Simulation summary

[SevenNet-l3i5 (machine-learned potential)] LaNbOP (space group P4/nmm), (100) face, slab thickness = 12.0 Å: surface energy γ = 1.07 J m-2
[DFT-PBEsol] Pt2Sn (space group I4/mmm), (100) surface, 9.8 Å film: surface energy γ = 1.50 J m-2
[DFT-r2SCAN] BiLa2N (space group P4/nmm), (100) face, slab thickness = 4.8 Å: surface energy γ = 0.74 J m-2
[DFT-PBEsol] CrGe3Ti4 (space group I4/mcm), (101) face, slab thickness = 4.4 Å: surface energy γ = 2.04 J m-2